Task: estimate the DD-r2SCANH with spin-orbit coupling result for monoclinic K2TlAc3Se6 (C2/m).
Answer: theoretical band gap 3.49 eV

Task: estimate the r2SCAN0 result for cubic ScInF6 (Fm-3m).
Answer: theoretical band gap 9.79 eV

Task: estimate the r2SCAN+rVV10 result for monoclinic Ca2PbO3 (P2_1/m).
Answer: net magnetic moment 0.00 μB/atom

Task: estimate the r²SCAN result for hexagonal WRe2 (P6_3/mmc) (no spin).
Answer: theoretical band gap 0.00 eV

Q: What does r²SCAN give for tetragonal SrAuGe3 (I4mm)?
A: The density is 7.69 g/cm³, the energy above competing phases is 47 meV/atom, the cohesive energy is 3.78 eV/atom and the states at Fermi level is 0.25 per eV per atom.

Task: estimate the r²SCAN result for tetragonal CsPtF4 (P4/mmm).
Answer: theoretical band gap 0.00 eV

Q: What does r²SCAN give for LaCu4Cl12 (Im-3)?
A: The formation energy is -1.08 eV/atom.

Task: estimate the an independent-particle absorption spectrum (r2SCAN, shifted to HSE06's gap) result for rhombohedral Ba3GaSnH5 (R3m) (gap: HSE06, wavelength: 589, thickness: 500).
Answer: theoretical height of the onset of absorption above the band gap 0.45 eV, spread of the onset of absorption between polarisations 0.21 eV, absorption coefficient at 589 nm 15.07 per μm, limiting solar efficiency of a film 500 nm thick 19.7 %, refractive index at 589 nm 3.07 and birefringence at 589 nm 0.654

Q: What does G0W0@r2SCAN, before the exciton give for orthorhombic Li2SrH4 (Cmmm)?
A: The theoretical band gap by G0W0, before the exciton is 3.08 eV.

Q: What does r²SCAN give for TiNb2O7 (C2/m)?
A: The density is 4.29 g/cm³, the energy above competing phases is 21 meV/atom and the cohesive energy is 6.74 eV/atom.
Measurements on TiNb2O7 (C2/m) find a density of 4.34 g/cm³ (monoclinic).

Q: What does r2SCAN+rVV10 give for tetragonal ZrNCl (P4/nmm)?
A: The formation energy is -1.99 eV/atom.

Task: estimate the r²SCAN result for cubic KBaBi6 (Fm-3m).
Answer: density 8.96 g/cm³, energy above competing phases 109 meV/atom, cohesive energy 2.40 eV/atom and states at Fermi level 0.57 per eV per atom